Q: What does r2SCAN give for the (101) surface of L10 PdZn in P4/mmm (8.9 Å film)?
A: The work function is 4.69 eV.

Task: estimate the MACE-MPA-0 (machine-learned potential) result for the (100) surface plane of Au3Bi in Pmmn, No. 59 (6.8 Å thick film).
Answer: surface energy 0.60 J/m²

Task: estimate the r2SCAN result for Al5P2As3 in I-4m2.
Answer: hole mass (harmonic mean over directions) 0.305 m_e

Q: What does LDA give for reidite (ZrSiO4) in I41/a?
A: The calculated smallest direct gap is 4.171 eV.